crystal; system; method; remark; result
TiN(111), with a full layer of O in the places of the next N, and H on one O in three, carrying the product of O-H* + Ru(EtCp)2 → O-Ru(EtCp)* + EtCpH; H2 adsorbed, 0.93 nm² cell, gas at 10 Pa; transition-state theory on rev-vdW-DF2//r2SCAN+rVV10; "not checked against measurements; the precursor's own reaction is doubtful; the reference surface relaxed to a lower form"; log10 of the equilibrium fractional coverage by the intact molecule, ignoring reactions (250 °C) -7.2
aminated (001) surface of monoclinic HfO₂ with bridging NH₂ and OH densities of 3.8 and 3.8 nm⁻², respectively; "HfCl4 adsorbed on a full inhibitor layer of butanethiol (bound by BuSH + NH2* → C4H9S* + NH3; 3.8 per nm²), less one molecule per cell,, 1.06 nm² cell"; optB88-vdW//r2SCAN+rVV10; "not checked against measurements; the slab has a lower form"; molecular adsorption energy (negative if bound) -2.00 eV
amorphous SiO2 with 4.1 OH per nm²; "reaction O-H* + ZrCp(NMe2)3 → O-Zr(C5H5)(NMe2)2* + HNMe2 (ZrCp(NMe2)3 = (cyclopentadienyl)tris(dimethylamido)zirconium) at a full inhibitor layer of (dimethylamino)trimethylsilane (bound by SiMe3(NMe2) + H* → SiC3H9* + C2H7N; 2.8 per nm²), less one molecule per cell,, 1.45 nm² cell, gas at 10 Pa"; transition-state theory on rev-vdW-DF2//r2SCAN+rVV10; "not checked against measurements; an unconfirmed saddle; one patch of a glass that a learned potential made; the separated products may be too high; the slab has a lower form; with estimated vibrations"; "log10 of the net rate per site in s⁻¹, ignoring competing reactions (150 °C) 1.9; log10 of the net rate per site in s⁻¹, ignoring competing reactions (250 °C) 0.9; log10 of the net rate per site in s⁻¹, ignoring competing reactions (350 °C) 0.2"
clean W(110) surface; "reaction Mo(C6H6)2 → C12H11Mo* + H* (by C-H scission) at a full inhibitor layer of acetylacetone (enol) (bound by Hacac → C5H7O2* + ½ H2; 2.7 per nm²), 1.48 nm² cell, gas at 10 Pa"; transition-state theory on r2SCAN+rVV10; "not checked against measurements; a structure isn't fully relaxed; an unconfirmed saddle; assumes that the H is carried off; the top may be a constrained point on the way into the layer; with estimated vibrations"; "log10 of the net rate per site in s⁻¹, ignoring competing reactions (150 °C) -27.4; log10 of the net rate per site in s⁻¹, ignoring competing reactions (250 °C) -22.3; log10 of the net rate per site in s⁻¹, ignoring competing reactions (350 °C) -18.8"